Calculated properties

Calculations on the initial uptake of HfCl4 with no inhibitor on disordered RuO2 layer on Ru(0001), with 3.8 OH per nm² (a model of ruthenium's native oxide) versus amorphous SiO2 with 4.1 OH per nm² (precursor at 10 Pa) with transition-state theory on optB88-vdW//r²SCAN+rVV10 (no better than guessing on published processes) (remark: r2SCAN+rVV10 missed its lab check on sticking probabilities; first steps on ideal surfaces, not a film's selectivity; one patch of a glass that a learned potential made; the slab has a lower form; this approach missed its lab check on selectivity; uptake on oxidised Ru may be too high) yield a decimal log of the ratio of uptake rates on oxidized Ru and on SiO₂ at 150 °C of 0.0, a decimal log of the ratio of uptake rates on oxidized Ru and on SiO₂ at 250 °C of 0.0 and a decimal log of the ratio of uptake rates on oxidized Ru and on SiO₂ at 350 °C of 0.0.